DFT results

* Ge on Ta's site in amorphous Ta40W35Si25, mean over sites: DFT (r2SCAN) (remark: not checked against measurements; a learned potential made the glass; only 2 sites gave a value) E_sub (vs. bulk Ge and bulk Ta) 1.46 eV
* Si(110) surface with all other surface sites capped by H, reaction AsH3(g) → AsH2* + H* (dissociative adsorption) at two top atoms that face each other across a trough (bare Si and bare Si), 1.25 nm² cell: r²SCAN+rVV10 (remark: this method missed its lab check on barriers; no saddle was found; the barrier from the intact adsorbed state is unknown) Ea from the start of the path 0.00 eV
* diamond-cubic Ge (Fd-3m), Ni on Ge's site, in its lowest form at each charge: DFT (r2SCAN) (remark: the spin is unsure) relaxation volume at charge -1, Fermi level at the top of the valence band -7.9 Å^3, relaxation volume at charge -1, Fermi level at the bottom of the conduction band -15.4 Å^3, (dE_f/dε_∥)_min over orientations, (001) biaxial strain, tension positive, q = -1, EF = E_VBM -46 meV/%, upper bound over defect orientations of the formation energy change per unit tensile biaxial strain in the (001) plane, charge -1, Fermi level at VBM 92 meV/%, rate of change of the formation energy with uniaxial-stress tensile strain along [110], q = -1, Fermi energy at the valence band edge, lowest value over orientations -60 meV/%, upper limit over orientations of the formation energy vs. tensile strain slope, uniaxial stress along [110], charge -1, Fermi energy at the valence band edge 45 meV/%
* a bilayer of H-WSTe (Te-W-S from the bottom) on H-WSTe (S-W-Te from the bottom) midway between AbA BaB and AbA CbC stacking, sites lettered from the bottom, anions in capitals: rev-vdW-DF2 (remark: not checked against measurements; sensitive to the choice of valence shells) energy measured from that of the AbA BaB registry 42.94 meV per unit cell, interlayer spacing d (between the facing atomic planes) 3.742 angstrom
* amorphous oxide with a metal composition of In:Ga:Zn = 4:1:1, In atom (neighbours O at 2.04, 2.06, 2.11, 2.22 and 2.23 Å; nearest metal Ga at 3.09 Å; 3.73 Å from the defect) at an O vacancy with one H 2.9 Å away (charge 0; as H on metal; the missing O was bonded to 3 In and 1 Zn; the metals nearest to the vacant site are In at 2.1 Å, In at 2.2 Å, Zn at 2.3 Å, In at 2.3 Å and In at 3.6 Å): LAK on r²SCAN geometries (remark: a learned potential made the glass; it may ionize in a larger cell; this form is never the stable one in HSE06) s-like net spin within the atom's PAW radius 0.007 electrons, p component of the local spin magnetization in the PAW sphere 0.005 electrons, net spin of d character in the atom's projector augmented-wave sphere 0.001 electrons
* amorphous SiBCN with 8% H (modelled as Si28B24N54C8H10), reaction B-N + HBr → B-Br + H-N of one molecule with one B-N bond, mean over 3 typical bonds: r²SCAN+rVV10 (remark: this method missed its lab check on reaction energies; the glass is a bond-switching model; this glass's gap and easiest reactions may be those of defects; many such bonds gave no path; at some sites the attacked bond doesn't fully break) energy of reaction from the separated gas molecule and glass, negative when energetically favored 0.28 eV
* TaN (P-6m2, No. 187), N-site Os (Os_N): optB86b-vdW on r²SCAN geometries (remark: not checked against measurements; may not be converged with the cell's size) dissolution energy of Os with bulk Os and N2 as reference states 11.95 eV
* cubic SrTiO3 (Pm-3m) containing 6.2×10²⁰ cm⁻³ substitutional La on Sr sites (3.7% site fraction), periodic array of neutral dopants, at the undoped r2SCAN lattice, no spin-orbit coupling: LAK on r²SCAN geometries (remark: not checked against measurements; forms that distort the whole host were lower) impurity scattering potential for electrons (rms matrix element times cell volume) at q = 0.54 Å⁻¹ and 0.04 eV from the conduction band edge 3 eV Å³
* oxidation of the Si-Si bond of Si(OH)-Si by ClO⁻ in water, at a corner of a ten-atom silicon cage capped with H as on a (111) face (cluster model), 3 further explicit waters, etchant at 1 mol/L, one-step oxidation: ωB97M-V/C-PCM//B3LYP-D4 (remark: this method missed its lab check) reactant-complex free energy at 25 °C, referenced to the free reactants 14.5 kJ/mol, Gibbs energy of the transition state relative to the separated reactants (2 Si-O bonds form, Si-Si breaks and O-Cl breaks, 25 °C) 35.9 kJ/mol, ΔG(separated reactants → product complex) at 25 °C -471.3 kJ/mol
* clean InP(110), reaction In(CH3)3(g) → In(CH3)2* + CH3* (dissociative adsorption; In(CH3)2 goes to the P atom and CH3 to the In atom) at two bonded surface atoms (bare In and bare P), 1.47 nm² cell: r²SCAN+rVV10 (remark: other bonds change too) zero-point correction to the activation barrier (from the start of the path) -0.05 eV, zero-point vibrational energy (ZPVE) correction to the transition state energy with respect to the isolated reactants 0.01 eV, zero-point correction to the overall reaction energy from separated reactants to product 0.05 eV
* bare (111)-oriented copper surface, Si atom (bonded to 3 H and N, and to 2 Cu of the surface) of intact adsorbed SiH3(NMe2), coverage 1.14 per nm²: PBEsol ΔSCF on r²SCAN+rVV10 geometries (remark: not checked against measurements) core-level Si 2p3/2 binding-energy shift (relative to Si bonded to 3 H and N in gaseous SiH3(NMe2), after adding the adsorbate-free surface's work function) -1.18 eV
* MoN (Pnma), O trapped at a vacancy of N, O next to 6 Mo and 3 N, including the vacancy's formation, O taken from O2 gas, removed N referred to the pure element: r²SCAN+rVV10 on rescaled r²SCAN geometries (remark: not checked against measurements; the defect's cell may have distorted, which slightly raises its energy) solution energy E_sol excluding zero-point energy -1.38 eV, ZPE-corrected solution energy (ZPE from r2SCAN) -1.36 eV
* an extra La atom in amorphous SrTiO3, charge +3, mean over cells: DD-PBE0 on r²SCAN geometries (remark: not checked against measurements; a learned potential made the glass; a lower path may be missing) ΔE‡ for 10 Å migration from the lowest-energy site 4.50 eV
* Al(CH3)3 adsorbed on Al-terminated RuAl(100) precovered with 1.9 dmbd per nm², 1.61 nm² cell, dmbd: 2,3-dimethylbutadiene: r²SCAN+rVV10//rev-vdW-DF2 (remark: the same calculation in rev-vdW-DF2 missed its lab check on clean surfaces; the clean surface's cell may differ in width) adsorption energy difference from the bare surface (positive if weaker) 0.40 eV
* ferroelectric orthorhombic HfO2, F–F complex (F_O–F_O), charge +1, spin 1/2, on the O site with 3 Hf at a mean 2.10 Å and the O site with 3 Hf at a mean 2.10 Å, about C1 symmetry: hybrid DFT (HSE06) (remark: this charge is never the stable one; the electron may be partly the host's own) N↑ − N↓ summed over all F atoms 0.08 electrons, N↑ − N↓ summed over all Hf atoms 0.62 electrons, N↑ − N↓ summed over all O atoms 0.30 electrons
* a single Cu adatom on Al(111) with Ti in a quarter of its top layer: r²SCAN+rVV10 (remark: this method missed its lab check on metal adatoms; the adatom is metastable, as it's lower once it enters or rearranges the surface; the added element's arrangement is assumed) adsorption energy relative to the free atom (negative = bound) -3.052 eV
* gas-phase protolysis Nb((CH3)3CN)(N(CH3)2)3 + H2O2 → Nb((CH3)3CN)(N(CH3)2)2(OOH) + HN(CH3)2: PBE0-D3(BJ)//ωB97X-D3(BJ) (remark: the same calculation in ωB97M-V missed its lab check on activation energies; part of the path wasn't followed, so the barrier may be higher) enthalpy of the singlet transition state relative to the separated reactants at 298 K -37.3 kJ/mol
* hexagonal La2O3, Hf–N complex (Hf_La–N_O), charge 0, at a 4-fold site of O, C3v symmetry, local vibrational mode: the highest of 3, mainly a stretch of Hf-N: RPBE at r²SCAN's lattice (remark: its lab check passed, but had no case like this) harmonic wavenumber 731 cm-1
* wurtzite AlN with Sr on 12.5% of the cation sites and Zr on 12.5% of the cation sites, stress-free, one quasi-random Al36Sr6Zr6N48 cell, lowest unconstrained path found for polarization reversal in 48 formula units: r²SCAN+rVV10 (remark: not checked against measurements) ferroelectric switching energy barrier 41.5 meV per formula unit
* adsorbed H atom on the Al-terminated Al3Ta(110) surface precovered with 2.9 I atoms/nm², 1.4 nm² cell: RPBE//rev-vdW-DF2 (remark: the same calculation in rev-vdW-DF2 missed its lab check on clean surfaces) formation energy E_f with respect to gaseous H2 -0.21 eV, adsorption energy difference from the bare surface (positive if weaker) -0.36 eV
* amorphous oxide with a metal composition of In:Ga:Zn = 1:4:1, Zn atom (bonded to 4 O; 3.63 Å from the defect) at interstitial H (charge -1; as H on metal; nearest metals Zn at 1.7 Å, In at 1.8 Å, Ga at 2.8 Å, Ga at 2.9 Å and Ga at 3.4 Å): LAK on r²SCAN geometries (remark: such values missed their lab check; a learned potential made the glass; usually not the lowest form at this charge) ⁶⁷Zn C_Q -18.6 MHz
* HCOOH on freestanding 1L-WS2, coverage 0.72 per nm², intact: r²SCAN+rVV10 sum of the net atomic Bader charges over the adsorbate -0.02 e, adsorbate-induced shift of the vacuum level -0.04 eV
* wurtzite AlN (P6_3mc, No. 186), Al-site Li (Li_Al), net spin 3 μB at charge +1 and 2 μB at charge 0, in a metastable form at charge 0: DD-r²SCAN (remark: the spin is unsure) ΔQ (+1/0) 1.32 amu^½ Å, largest single-atom relaxation between charge states +1 and 0 0.18 angstrom
* acid-base equilibrium Hg(C5H7O2)(H2O)3⁺ = Hg(C5H7O2)(OH)⁰ + 2 H2O + H⁺ in aqueous medium, ligand, in any protonation state: acetylacetonate: ωB97M-V/C-PCM//B3LYP-D4 with no outer waters and a literature proton hydration energy (remark: the same calculation in ωB97M-V/SMD missed its lab check) dissociation constant (pKa, 25 °C) -3.1
* the aqueous cleavage of the Si-O bond of SiH(GeH3)2-OH (a cluster model of SiGe) by water (helped by H3PO4), 3 further explicit waters, etchant at 1 mol/L, associative path: ωB97M-V/SMD//B3LYP-D4 (remark: this method missed its lab check) gas-phase ΔEel part of the activation Gibbs energy at 25 °C 1.0 kJ/mol, continuum solvation contribution to ΔG‡ at 25 °C 7.5 kJ/mol, ZPE contribution to ΔG‡ at 25 °C 1.7 kJ/mol, thermal enthalpy contribution to ΔG‡ at 25 °C -0.8 kJ/mol, entropy term (-TΔS) of the free energy barrier at 25 °C 57.4 kJ/mol
* clean C54-TiSi2(001), Cl atom (in Cl2MoO; bonded to Mo, and to Ti of the surface; Cl-Mo 2.44 Å, Cl-surface Ti 2.58 Å) of reacted MoOCl4 (split into Cl2Mo (on Si and Ti), O (on Si and Ti) and 2 × Cl (on Ti)), coverage 0.64 per nm²: PBEsol ΔSCF on r²SCAN+rVV10 geometries (remark: not checked against measurements; the thin slab distorts; the surface is metastable, as it has a lower form; other products may be lower) BE(Cl 2p3/2) + Φ(adsorbate-free surface) − BE(Cl 2p3/2, Cl bonded to Mo in MoOCl4 gas) -3.56 eV
* Au (Fm-3m, No. 225), Bi diffusion by exchange with a vacancy, on Au's site, paired with a vacancy of Au: DFT (r2SCAN) Bader charge on Bi in the most stable configuration 0.78 e, m_Bi, lowest-energy state 0 μB, defect-induced volume change upon relaxation, lowest-energy state 3.6 Å^3, closest Bi-Au contact in the lowest-energy structure 2.91 angstrom
* the reaction AlI2* + CuCl* → AlClI2* + Cu* on Al/Cu-terminated η2-CuAl(001) (axes b < c < a): r²SCAN+rVV10//rev-vdW-DF2 (remark: the same calculation in rev-vdW-DF2 missed its lab check) activation energy relative to the separately adsorbed reactants 0.30 eV
* bare α-Al2O3(1-102), ordered monolayer of the amine C10H6F17N (R-NH2 → RNH2*, R = 1H,1H,2H,2H-perfluorodecyl), 2.74 molecules per nm², 2 per cell: r²SCAN+rVV10 on rev-vdW-DF2 geometries (remark: this kind of calculation missed its lab check; such changes were mostly too negative) work function shift ΔΦ on coating (vacuum-level step, excluding band bending) -1.40 eV
* the aqueous cleavage of the In-Sb bond of In(OH)2(H2O)-SbH2 (a cluster model of InSb) by HBr, 3 further explicit waters, etchant at 1 mol/L, its parts already together, a path on which the metal first binds the new group: LC-ωPBE-D3(BJ)/SMD//B3LYP-D4 (remark: this method missed its lab check; the vibrations don't confirm a saddle; includes the metal's uptake of water; the metal may hold too few waters) free energy of the In–Br bond-forming transition state TS1 relative to the isolated reactants at 25 °C -36.4 kJ/mol
* Ga vacancy near the interface between Al2O3 and Ga-terminated GaAs(001), 0.1 Å into the GaAs from interface 1, the upper cation-terminated (001) face of GaAs against Al2O3, at a site bonded to 2 As + 3 O: hybrid DFT (HSE06) (remark: one site in one model; includes a wider rearrangement of the stack; not converged with the cell's size; this method missed its lab check; includes rebonding) ΔQ (-1/-3) 27.5 amu^½ Å
* reactant complex of the gas-phase protolysis Ta((CH3)3CN)(N(CH3)2)3 + CH3CH(CH3)OH → Ta(CH3CH(CH3)O)((CH3)3CN)(N(CH3)2)2 + HN(CH3)2, singlet: ωB97X-D3(BJ) interatomic distance R(Ta-N) for the bond cleaved during the reaction 2.02 angstrom, Ta-N MBO (bond broken on reaction) 0.99, interatomic distance R(H-O) for the bond cleaved during the reaction 0.97 angstrom, H-O MBO (bond broken on reaction) 0.94, r_Ta–O (bond formed during the reaction) 3.93 angstrom, bond order (Mayer) of the Ta–O bond formed on going from reactants to products 0.00